Within PBEsol, the (11-20) face of VMo2CrN4 (P3m1) (d_slab = 6.9 Å) is found to have a work function of 4.17 eV.

A gallium dopant on a boron site (Ga_B) (site 1 of 3) in NbVMo2B4 (Amm2) (1 of 12 replaced) was studied in PBEsol, where its density of states within about 0.4 eV of the Fermi level equals 0.437 states/eV per atom.

V substituting for Ti in Hf2NbTi2C5 (R-3m) (1 in 8) was studied in PBEsol, where its substitution energy equals 1.13 eV.

A tellurium dopant on a selenium site (Te_Se) (site 4 of 7) in TaW3SSe7 (Cm) (dopant: Te, 7.14%) was studied in r²SCAN+D3(BJ), where its lattice constant a equals 26.62 Å, its lattice constant b equals 3.333 Å, its lattice constant c equals 5.774 Å, its mean distance from the doped site to its 3 nearest neighbours equals 2.708 Å and its change in volume per atom equals 1.559 %.

A neutral vacancy on the zirconium sublattice (V_Zr) in Hf2Zr2TaS10 (P-3m1) (45 atoms per supercell, pure elements as reference) was studied in MS1 (remark: doubtful: it includes the strain energy of another functional's geometry), where its formation energy equals 9.95 eV.

The (110) face of RuPtNiAl3 (P4mm) (d_slab = 6.4 Å) was studied in HISS (remark: doubtful), where its density of states within about 0.2 eV of the Fermi level equals 0.208 states/eV per atom.

Within HSE06, a vanadium dopant on a titanium site in Ba2TiFeO6 (Fm-3m) (1 of 4 replaced) (remark: doubtful: it includes the strain energy of another functional's geometry) is found to have a substitution energy of 0.34 eV.

The (010) face of strontium tellurate (SrTeO4) (P2/c) (d_slab = 12.1 Å) was studied in HISS, where its computed smallest direct gap equals 4.815 eV.

A hafnium dopant on a tantalum site (Hf_Ta) in TaWGe (P31m) (1 of 9 replaced) was studied in MACE-MPA-0 (machine-learned potential), where its substitution energy equals -0.87 eV.

The (11-20) face of Cs3GaF6 (R-3) (d_slab = 10.1 Å) was studied in HISS+SOC (remark: doubtful: the cells may differ in a second way, such as a distortion that only some of them made, so their differences needn't come from the stated change), where its computed smallest direct gap equals 8.087 eV.

V2TiO5 (Cmcm) was studied in HSE06, where its computed band gap equals 1.84 eV.

Sc4MnCu3 (Pmmm) was studied in r2SCAN, where its volume equals 17.7 Å³ per atom.

Within PBEsol, the (11-20) surface of CsO3Cl (R3m) (6.3 Å film) is found to have an electron affinity of 1.00 eV.

The (11-20) face of BaLaTe2 (R-3m) (d_slab = 7.0 Å) was studied in r2SCAN, where its density of states within about 0.2 eV of the Fermi level equals 0.507 states/eV per atom.

Within PET-OMat-S (machine-learned potential), the (110) surface of FePd2Au (P4/mmm) (5.9 Å film) is found to have a surface energy of 1.42 J/m².

Within HSE06, Ti4CoNiAl5 (Pm) is found to have a density of states within about 0.4 eV of the Fermi level of 0.384 states/eV per atom.

A germanium dopant on an aluminum site (Ge_Al) (site 1 of 2) in Sc4Al3N7 (C2/m) (1 of 9 replaced) was studied in r2SCAN, where its lattice constant a equals 13.51 Å, its lattice constant b equals 3.030 Å, its lattice constant c equals 7.504 Å, its mean distance from the doped site to its 6 nearest neighbours equals 2.082 Å and its change in volume per atom equals 0.198 %.

Nb2Mo3 (P4/mmm) was studied in BEEF-vdW, where its density of states within about 0.4 eV of the Fermi level equals 0.633 states/eV per atom.

CdZn3Se2Te2 (P3m1) was studied in HSE06, where its computed widest gap near the Fermi level equals 0.905 eV and its computed gap between filled and empty levels equals 0.905 eV.

A silicon dopant on a carbon site (Si_C) (next to 2 Ge and 2 Sn) in ordered Sn0.5Ge2.5C (Cm) (1 of 8 replaced) was studied in r2SCAN, where its lattice constant a equals 12.22 Å, its lattice constant b equals 3.758 Å, its lattice constant c equals 6.565 Å, its mean distance from the doped site to its 4 nearest neighbours equals 2.422 Å and its change in volume per atom equals 3.817 %.

Within AM05, V4CrW (P2/m) is found to have a density of states within about 0.4 eV of the Fermi level of 1.189 states/eV per atom.

The (100) surface of K2CdSnS4 (I-42m) (15.4 Å film) was studied in HSE06, where its mean distance to the nearest neighbour equals 2.648 Å, its distance between the film's outermost nuclei equals 14.40 Å and its shortest distance between two atoms equals 2.399 Å.

Within HSE06+D3(BJ), a two-dimensional crystal of UNI (P4/nmm) (1L nanosheet) is found to have an ionization energy of 4.88 eV.

Within PET-OMat-S (machine-learned potential), a copper dopant on a magnesium site (Cu_Mg) (site 2 of 2) in ordered Mg0.5Hg0.5S (Cm) (1 of 8 replaced) is found to have a substitution energy of 2.86 eV.